Calculated properties

Q: What does r2SCAN with HSE06 band edges + a polaron self-interaction correction give for Sr incorporated on the Si sublattice in α-Si3N4 (on the 6c site with 4 N neighbours at a mean 1.74 Å) (remark: a charge may not be stable; the host's gap may be too narrow)?
A: The trap level E_t − E_v (-1/-2) is 3.17 eV and the trap depth E_c − E_t (-1/-2) is 2.96 eV.

Q: What does rev-vdW-DF2//r2SCAN+rVV10 give for the reaction Cl(g) + H* → HCl(g) (abstraction by a radical) at a surface Si atom at a step's edge on H-covered Si(001)-2×1 with unrebonded SB steps (4.73 nm² cell) (remark: not checked against measurements; an electron probably moves on adsorption; other bonds change too; the surface has already gained unpaired spins)?
A: The adsorption energy before reaction, E(adsorbed) − E(separated) is -1.90 eV.

Task: estimate the r2SCAN result for the Cl_O defect in melt-quenched amorphous InGaZnO4 (quench rate: 270 K/ps) (at an O site originally bonded to Ga at 1.82 Å, Ga at 1.84 Å, In at 2.31 Å, Fermi level at the conduction band minimum, against ½Cl2 and ½O2) (remark: a learned potential made the glass; not checked against measurements; one site in one model; may include the glass's own relaxation; includes a lasting rearrangement of the glass).
Answer: formation energy of the defect in the -1 charge state 3.17 eV

Task: estimate the r2SCAN+rVV10 result for the etch step (*Si)2(*SiH)Si(OH) + H2O(g) → (*Si)2Si(OH)2 + *SiH2 (H2O breaking the Si-Si dimer bond) on (2×1)-reconstructed Si(100) carrying one H on every dimer atom (1.18 nm² cell).
Answer: ΔZPE of activation from the adsorbed state -0.04 eV, zero-point energy correction to the transition-state energy, relative to the separated reactants 0.05 eV, ΔZPE of adsorption before reaction 0.09 eV and change in zero-point energy from the separated reactants to the product 0.02 eV

Task: estimate the scalar-relativistic PBE0 result for an isolated pair of neutral Ar and Ti atoms (lowest electronic state found, relative to the separate atoms) (remark: not checked against measurements).
Answer: energy relative to the separated atoms at R = 0.2 Å 7682.0 eV, energy relative to the separated atoms at R = 0.25 Å 4933.1 eV, energy relative to the separated atoms at R = 0.3 Å 3252.5 eV, energy relative to the separated atoms at R = 0.35 Å 2225.3 eV, energy relative to the separated atoms at R = 0.4 Å 1580.3 eV and energy relative to the separated atoms at R = 0.45 Å 1151.2 eV

Q: What does PBE0-D3(BJ)/SMD//B3LYP-D4 with 12 explicit outer waters give for the aqueous half-reaction [TiO(OH)3]⁻ + 2 H2O + H⁺ + e⁻ ⇌ [Ti(OH)4(H2O)2]⁻ (remark: the method's mean absolute error on like measurements is 0.19 V)?
A: The standard potential E° vs. SHE is -0.69 V.

Q: What does r2SCAN-D4//PBE0-D3(BJ) give for the gas-phase reaction SnMe3(O2CH) → SnMe3 + O2CH (remark: not checked against measurements)?
A: The bond strength as the dissociation enthalpy at T = 298 K is 371.2 kJ/mol.

Q: What does r2SCAN on HSE06 geometries give for a pair made of a N interstitial defect and P incorporated on the Si sublattice in 4H-SiC (4H polytype, charge +1, spin 1/2, on the quasi-cubic site of Si, about C1 symmetry, nucleus: Si with 1 N at 1.72 Å and 3 C at 1.84 to 1.91 Å, 2.53 Å from the atom with the most spin, mean of 2 alike)?
A: The atomic spin population (Voronoi partitioning) is 0.023 electrons.

Q: What does HISS give for Fe on In's site in bixbyite In2O3 (Ia-3) (on the In site with 6 O neighbours at a mean 2.18 Å, net spin 3 μB at charge +2 and 4 μB at charge +1, in a metastable form at charge +1) (remark: a lower electronic state was found; such values missed their lab check)?
A: The vertical emission energy for recombination of a conduction band electron with the defect in charge state +2 is 1.91 eV.

Task: estimate the RPA@PBEsol//r2SCAN+rVV10 result for MeOH adsorbed on amorphous Al2O3 with 7.2 OH per nm² (coverage 0.90 per nm², intact) (remark: not checked against measurements; one small patch, and a learned potential made the glass; the surface is metastable, as it has a lower form).
Answer: ΔE_ads (negative means binding) -0.96 eV

Task: estimate the harmonic transition-state theory on optB88-vdW//rev-vdW-DF2 result for cleavage of hydrogen from surface-bound C2H4, with CH2CH and H both staying adsorbed, on tetragonal MoSi2(112) terminated by silicon (remark: the same calculation in rev-vdW-DF2 missed its lab check on barriers; the surface itself rearranges).
Answer: log10 k_fwd (s⁻¹) at 200 °C 1.0, log10 k_fwd (s⁻¹) at 300 °C 3.1, log10 k_fwd (s⁻¹) at 400 °C 4.5, log10(k_rev/s⁻¹) at 300 °C, per site at unit coverages 1.9 and log10 of the reaction probability per gas-surface collision at 300 °C -3.2

Task: estimate the r2SCAN ΔSCF on r2SCAN+rVV10 geometries result for a surface Ga atom (bonded to 3 As, and to O of the adsorbate; 0.5 Å below the adsorbate-free surface's top heavy atom) beside intact adsorbed EtOH on clean (110)-oriented GaAs surface (coverage 0.74 per nm²) (remark: its lab check passed, but had no case like this).
Answer: Ga 2p3/2 core-level shift with respect to the substrate line 0.18 eV, initial-state contribution to the Ga 2p3/2 core-level shift relative to the substrate peak -0.19 eV and final-state contribution to the Ga 2p3/2 core-level shift relative to the substrate peak 0.37 eV

Q: What does B3LYP-D4/C-PCM give for the first intermediate in the aqueous cleavage of the Si-Si bond of SiF2-Si on an edge of a ten-atom cage cut from silicon and capped with H, as on a (100) face (a cluster model of silicon) by F⁻ (3 further explicit waters, etchant at 1 mol/L, associative path; at this point: adduct)?
A: The length of the Si–Si bond to the leaving group is 2.363 angstrom.

Task: estimate the scalar-relativistic r2SCAN result for a pair of neutral Be and Hg atoms in vacuum (lowest electronic state found, spin-unrestricted).
Answer: ⟨S²⟩(R = 0.15 Å) 2.01, ⟨S²⟩(R = 0.2 Å) 2.01, ⟨S²⟩(R = 0.25 Å) 2.01, ⟨S²⟩(R = 0.3 Å) 2.01, ⟨S²⟩(R = 0.35 Å) 2.01 and ⟨S²⟩(R = 0.4 Å) 2.01

Q: What does optB88-vdW//rev-vdW-DF2 give for HI adsorbed on Rh(111) precovered with 6.0 I per nm² (1.01 nm² cell) (remark: the same calculation in rev-vdW-DF2 missed its lab check on clean surfaces; an adsorbed state may be short-lived)?
A: The change in adsorption energy relative to the clean surface (positive = weaker binding) is 0.19 eV.

Q: What does rev-vdW-DF2 give for epitaxial Ni strained to the in-plane lattice of Mo(100) (remark: the same calculation in r2SCAN+rVV10 missed its lab check on wetting; the program warned about an electronic state)?
A: The E_b(1 ML) = (E_slab + N E_atom − E_ML/slab)/N is 5.31 eV.

Task: estimate the HSE06 result for wurtzite Al0.75Sc0.25N co-doped with Zn (8.33% of cation sites) and Si (8.33% of cation sites) (stress-free, one quasi-random Al28Sc12Si4Zn4N48 cell) (remark: not checked against measurements).
Answer: lattice parameter a 3.220 angstrom and c-axis length 5.005 angstrom

Task: estimate the PBEsol result for polar orthorhombic (Pca2_1) ZrO2, Al on 3.12% of cation sites, Sc on 3.12% of cation sites, compensating O vacancies on 1.56% of O sites (stress-free, one quasi-random Zr30AlScO63 cell, single domain, axis 1 the long one and 3 along the polarization as counted from fluorite) (remark: not checked against measurements).
Answer: elastic stiffness coefficient c44 (Voigt notation) 64 GPa, elastic stiffness coefficient c55 (Voigt notation) 65 GPa and elastic stiffness coefficient c66 (Voigt notation) 102 GPa

Task: estimate the r2SCAN result for Ni replacing Si at the Σ11 (113)[1-10] STGB in fluorite-structure NiSi2 (substituting for Si 3.1 Å from the boundary plane, one antisite atom per 0.72 nm²) (remark: not checked against measurements).
Answer: E_seg vs. substitutional solute in bulk NiSi2 (E_seg < 0: segregation favored) 0.73 eV

Q: What does LDA give for B1 MgO ((001) film at -1% biaxial strain, space group I4/mmm, pseudocubic axes a ≤ b) (remark: the same calculation in r2SCAN+rVV10 missed its lab check; r2SCAN+rVV10 missed a lab check of how strain shifts anatase's soft mode)?
A: The frequency of the a-polarised soft phonon is 447 cm⁻¹, the frequency of the b-polarised soft phonon is 447 cm⁻¹, the ω_soft (E ∥ c) is 389 cm⁻¹, the Δε_soft/ε_ion along a is 1, the fractional soft-mode contribution to ε_ion along b is 1 and the soft-mode fraction of the ionic dielectric constant along c is 1.

Task: estimate the ωB97X-D3(BJ) result for gaseous AsF4⁻ (singlet, anion of: arsenic tetrafluoride).
Answer: Hirshfeld atomic charge of As 0.29 e, least positive Hirshfeld partial charge among the fluorine atoms -0.38 e and maximum Hirshfeld partial charge among the F atoms -0.26 e

Q: What does r2SCAN-D4//PBE0-D3(BJ) give for the gas-phase reaction AlEt3 + HF → AlEt2F + C2H6?
A: The heat of reaction at 298 K (ΔH, negative if exothermic) is -208.4 kJ/mol.

Task: estimate the RPBE + defect scattering theory result for Cr on Al's site in Al3Sc (Pm-3m) (remark: not checked against measurements; the functionals differ widely).
Answer: residual resistivity per atomic percent in the dilute limit 14.0 μΩ cm per at.%

Q: What does RPBE//r2SCAN+rVV10 give for the removal of one surface atom as Al(g) on Al(111) surface carrying 1.2 adsorbed oxygen atoms per nm², with no termination before adsorption (0.83 nm² cell) (remark: not checked against measurements; an upper bound)?
A: The minimum removal energy over the sites sampled, any ligands coming from the surface is 3.99 eV.